DFT results

We ran SevenNet-l3i5 (machine-learned potential) on tetragonal copper aluminum telluride [I-42d] (remark: without LO-TO splitting) and found that its highest zone-center phonon is 308 cm-1.
We ran DFT-PBEsol on AlB2-type ThNi2 and found that its density of states within about 0.2 eV of the Fermi level is 1.107 states/eV per atom, its mean Fermi velocity is 2.901 10⁵ m/s, its elastic constant C11 is 159.8 GPa, its elastic constant C12 is 164.9 GPa, its elastic constant C13 is 97.83 GPa and its elastic constant C33 is 146.5 GPa.